Simulation summary

formula & space group & case & theory & remark & result \\
\hline
S$_{2}$Th & #164 & - & HSE06+D3 & - & computed band-gap energy 3.6 eV \\
Ca$_{2}$FeO$_{6}$Os & #14 & - & r2SCANh & - & magnetic moment per atom 0.0 μ_B/atom \\
B$_{2}$F$_{7}$NO & #1 & - & HSE06 & - & computed minimum direct band gap 4.89 eV \\
AgTe$_{2}$Tm & #164 & - & r2SCAN+rVV10 & - & modulus of rigidity 22 GPa; Young modulus 59 GPa \\
Sc7Ti2TaN10 & C2/m & - & r2SCAN & - & transparency bandwidth above the lowest plasmon energy 0.12 eV; spectral bandwidth of optical hyperbolicity 0.00 eV; chroma in the L*a*b* color space 20; CIELAB L* 46; CIELAB a* 19; CIE b* -5 \\
anti-K2NiF4-type Br$_{2}$K$_{4}$O & - & - & r2SCAN+rVV10 & - & magnetic moment per atom 0.0 μ_B/atom \\
FeO$_{4}$Sb & #65 & temperature: 300 & r2SCAN+U & without scattering by spins & r2SCAN+U Boltzmann-transport lattice thermal conductivity κ$_{l}$ along the highest-κ direction at 300 K 41.83 W/m·K; average lattice thermal conductivity of the isotopically pure crystal at 300 K (BTE, r2SCAN+U) 29.40 W/m·K; r2SCAN+U phonon thermal conductivity in the a direction at 300 K from Boltzmann transport theory 18.18 W/m·K; r2SCAN+U phonon thermal conductivity in the b direction at 300 K from the Boltzmann transport equation 27.54 W/m·K; κ$_{L}$ along c at 300 K (r2SCAN+U, phonon BTE) 41.83 W/m·K \\
K$_{2}$SnTe$_{4}$Zn & #121 & - & r2SCAN+rVV10 & - & mean atomic volume 33 Å3/atom \\
Ruddlesden–Popper O$_{10}$Sr$_{4}$V$_{3}$ & - & - & r2SCAN, with independent particles & - & film k at 365 nm 0.81; Re(ñ) of the film at 365 nm 2.45 \\
B$_{2}$MgMnO$_{5}$ & #2 & - & Boltzmann equation in the hybrid HSE06 & without scattering by spins & ratio of largest to smallest principal lattice thermal conductivity at 300 K from the phonon Boltzmann equation at the HSE06 level 1.58; lattice thermal conductivity along the least conductive direction at 300 K (BTE, HSE06) 3.64 W/m·K; average κ$_{L}$ at 300 K (HSE06, BTE) 4.65 W/m·K; average lattice thermal conductivity at 300 K for a grain size of 20 nm (HSE06) 2.5 W/m·K \\
N$_{2}$ScTi & #166 & wavelength: 633, thickness: 10 & r2SCAN & - & lowest of the three principal plasma energies 5.61 eV; plasma frequency anisotropy ω$_{p}$,mid/ω$_{p}$,max along the principal axes 1; transparency bandwidth above the lowest plasmon energy 0.00 eV; reflectance R at λ = 633 nm 25 %; plasmonic figure of merit −ε′/ε″ at 633 nm 0.09; CIELAB L* 51 \\
BTaW$_{2}$ & #63 & - & r2SCAN & - & theoretical density 17.09 g cm⁻³; signed distance to the hull of all other phases (positive above) 15 meV/atom; E$_{coh}$ per atom 7.96 eV/atom; N(E$_{F}$) 0.24 per eV per atom \\
Sn$_6$V$_6$Ho(10$\bar{1}$0) surface & #191 & - & r2SCAN & - & surface energy 1.6 J m⁻² \\
AgAlSSe & #9 & - & HSE06 & - & computed band-gap energy 2.7 eV \\
Cs$_{3}$STe$_{3}$V & #62 & - & r2SCAN+rVV10 & - & magnetic moment per atom 0.0 μ_B/atom \\
Be$_{4}$PdPt & #22 & element: Be & r2SCAN, harmonic & - & single-axis r.m.s. atomic displacement √⟨u²⟩ of Be at T = 298 K (r2SCAN meta-GGA) 0.089 angstrom \\